DFT results

Sn₃S₃Se₂Te (P3m1, trigonal)
functional: optPBE-vdW
average DOS within approximately ±0.2 eV of the Fermi level: 0.189 states/eV per atom

CdZr3N (Pmmm), on the lattice of MgZr3N
functional: r2SCAN
calculated VBM–CBM gap: 0.00 eV

rocksalt MgO
functional: LDA
calculated minimum vertical band gap: 4.773 eV
lab value: band gap = 7.8 eV (direct)

AlRbPH (P6₃mc, hexagonal), -1.5% biaxial strain in the (0001) plane
functional: rev-vdW-DF2
volume: 21.4 Å3/atom

InYGe₂O₇ (C2, monoclinic)
functional: MACE-MPA-0 (machine-learned potential)
formation enthalpy: -2.28 eV/atom

HfPd6Zn (P4/mmm)
functional: r²SCAN+D3(BJ)-ATM
volume: 15.1 Å3/atom

Hf₃TeS₂H₃Br₃ (Cm, monoclinic)
functional: RPA@r²SCAN
formation enthalpy: -1.25 eV/atom

In2SSeTe (P21/m), on the lattice of Sb2SSeTe
functional: HSE06+D3(BJ)
calculated VBM–CBM gap: 0.88 eV